compound & symmetry & system & method & remark & formation energy [eV] \\
\hline
Sn1 Ti1 Zr2 & P4/mmm & neutral Ti-site vacancy (V$_{Ti}$), 32-atom simulation cell, with respect to the elemental phases & rMS-RPBEl & doubtful: it includes the strain energy of another functional's geometry & 1.38 \\
Mg3Pd4Al & I4/mmm & neutral Pd vacancy, 32-atom cell, from the pure elements & BEEF-vdW & doubtful: it includes the strain energy of another functional's geometry & 1.70 \\
Cd6 Hg1 S5 Se2 & R3m & neutral Se-site vacancy (V$_{Se}$) (next to 1 Cd and 3 Hg), 42-atom simulation cell, with respect to the elemental phases & DFT-PBEsol & - & 1.53 \\
CaCO$_{3}$-IIIb & - & neutral O-site vacancy (V$_{O}$) (site 4 of 6), 40-atom simulation cell, with respect to the elemental phases & DFT (LDA) & doubtful: it includes the strain energy of another functional's geometry & 5.41 \\
Hf1 Pt9 Sc2 & P4/mmm & neutral Sc-site vacancy (V$_{Sc}$), 24-atom simulation cell, with respect to the elemental phases & DFT-PBEsol & - & 5.61 \\
Mg2YPd4Sn & R-3m & neutral Y vacancy, 32-atom cell, from the pure elements & rMS-RPBEl & doubtful: it includes the strain energy of another functional's geometry & 3.03 \\
Cu3 Ta1 & P4/mmm & neutral Cu-site vacancy (V$_{Cu}$) (8-fold site), Cu-rich environment, 32 atoms per supercell & PET-OMAD-S (machine-learned potential) & - & 1.11 \\
Pd5 Si1 Ti1 & P4/mmm & neutral Ti-on-Si antisite (Ti$_{Si}$), 28-atom simulation cell, with respect to the elemental phases & DFT-PBEsol & - & 1.72 \\
Mg2Cd4Se3Te3 & Cm & neutral Mg vacancy (next to 3 Se and 1 Te), 36-atom cell, from the pure elements & r2SCAN+SOC & doubtful: it includes the strain energy of another functional's geometry & 4.43 \\
Cr2 Ni13 & P$\bar{1}$ & neutral Ni-site vacancy (V$_{Ni}$) (site 7 of 7), Ni-rich environment, 30 atoms per supercell & DFT (LDA) & doubtful: it includes the strain energy of another functional's geometry & 2.26 \\
Ca6 Se8 Zr1 & Fm$\bar{3}$m & neutral Ca-site vacancy (V$_{Ca}$), 30-atom simulation cell, with respect to the elemental phases & DFT-PBEsol & - & 6.38 \\
Al1 Mg7 & I4/mmm & neutral Mg-site vacancy (V$_{Mg}$) (next to 12 Mg), Al-rich environment, 40 atoms per supercell & PET-OMat-S (machine-learned potential) & - & 0.73 \\
F6 Ga1 Y1 & Fm$\bar{3}$m & neutral Y-site vacancy (V$_{Y}$), 32-atom simulation cell, with respect to the elemental phases & DFT (r2SCAN) & - & 22.16 \\
O6 Ta2 Ti1 & P4$_{2}$/mnm & neutral Ta-on-Ti antisite (Ta$_{Ti}$), 36-atom simulation cell, with respect to the elemental phases & hybrid DFT (HSE06) & doubtful: it includes the strain energy of another functional's geometry & 1.81 \\
Al2 In2 N3 P1 & Pm & neutral In-on-P antisite (In$_{P}$), 32-atom simulation cell, with respect to the elemental phases & PET-OMAD-S (machine-learned potential) & - & 1.17 \\
In1 Mn1 S3 Ti1 & Cmcm & neutral In-site vacancy (V$_{In}$), 36-atom simulation cell, with respect to the elemental phases & DFT-PBEsol & not the ground state & 0.51 \\
AcCuTeO6 & P312 & neutral Ac interstitial, 27-atom cell, from the pure elements & DFT (r2SCAN) & doubtful: two programs disagree under PBEsol & -4.75 \\
S1 Se1 Te2 Zn4 & I$\bar{4}$ & neutral S-on-Se antisite (S$_{Se}$), 32-atom simulation cell, with respect to the elemental phases & DFT (r2SCAN) & - & -0.15 \\
As2 Ga1 In3 N2 & Amm2 & neutral In-site vacancy (V$_{In}$) (site 1 of 2), 32-atom simulation cell, with respect to the elemental phases & DFT (r2SCAN) & - & 3.06 \\
CaCo2As2 & I4/mmm & neutral Co vacancy, 25-atom cell, from the pure elements & SevenNet-l3i5 (machine-learned potential) & - & 0.26 \\
Ge3 S2 Se3 Sn2 & Cm & neutral Se-site vacancy (V$_{Se}$) (site 2 of 3), 30-atom simulation cell, with respect to the elemental phases & DFT (r2SCAN) & doubtful: it includes the strain energy of another functional's geometry & 2.20 \\
VNi6In & P4/mmm & neutral In vacancy, 32-atom cell, from the pure elements & r2SCAN+rVV10 & - & 2.64 \\
In5GaP6 & C2 & neutral P vacancy (site 1 of 3), 36-atom cell, from the pure elements & PET-OMat-S+D3(BJ) (machine-learned potential) & - & 2.05 \\
Al1 Ga2 In1 P4 & Pmm2 & neutral Ga-on-Al antisite (Ga$_{Al}$), 32-atom simulation cell, with respect to the elemental phases & hybrid DFT (HSE06) & doubtful: it includes the strain energy of another functional's geometry & 0.46 \\